DFT results

When tetragonal LaFeIn5 (space group No. 123) is calculated with r²SCAN+rVV10 (remark: not the ground state), the density of states N(E) averaged over approximately EF ± 0.4 eV is 0.527 states/eV per atom, the spin polarisation near the Fermi level is -19.36 % and the maximum local spin moment is 2.500 μB.
When a Pt-for-Cu substitution (Pt_{Cu}) (site 2 of 2) in tetragonal CZTS (space group No. 82) (1 of 8 replaced) is calculated with r2SCAN, the lattice parameter a is 5.418 Å, the lattice constant c is 10.89 Å, the mean dopant-site bond length (CN = 4) is 2.364 Å and the volume change per atom is 0.769 %.
We ran HSE06 on a neutral Al interstitial in Ga3Al3N5P (space group Cm) (36-atom cell) and found that its theoretical largest gap near EF is 0.884 eV and its theoretical HOMO-LUMO gap is 0.000 eV.
When the (010) surface of Ca2Ni (space group Pnma) (9.9 Å film) is calculated with PBEsol, the γ_surf is 0.8 J/m².
We ran r2SCAN on tetragonal Fe5GaAl2 (space group No. 139) (remark: doubtful: it relaxed to a cell whose proportions differ from the given one's by over 8%) and found that its density of states N(E) averaged over approximately EF ± 0.4 eV is 0.662 states/eV per atom, its spin polarisation near the Fermi level is -43.51 % and its maximum local spin moment is 2.713 μB.
When the (001) surface of RbMnO4 (space group Pnma) (3.8 Å film) is calculated with r2SCAN, the ionization energy is 7.6 eV.
We ran r2SCAN on AgZnPS2O2 (space group C2) and found that its conduction-band effective mass is 0.32 m0.
When a rhombohedral InAl3As2Sb2(11-20) slab (space group No. 160) (8.5 Å thick film) is calculated with r2SCAN, the ionization energy is 5.2 eV.
When a neutral Si vacancy (5-fold site) in ThRuSi3 (space group I4mm) (25-atom cell) is calculated with PBEsol, the density of states N(E) averaged over approximately EF ± 0.4 eV is 0.374 states/eV per atom.
When Cd substituting for In in rock-salt InN (space group Fm-3m) (1 in 16) is calculated with PBEsol, the density of states N(E) averaged over approximately EF ± 0.4 eV is 0.286 states/eV per atom.
We ran MVS on a neutral Ti antisite on the Zn site (Ti_{Zn}) in cubic zinc hexafluorotitanate (space group No. 225) (supercell of 32 atoms) and found that its total magnetization of the cell is 2 μB and its maximum local spin moment is 0.853 μB.
We ran r2SCAN on a neutral S vacancy (site 3 of 3) in HgZn3S3Te (space group R3m) (32-atom cell) (remark: doubtful: two programs disagree under PBEsol) and found that its total magnetization of the cell is 0.000 μB.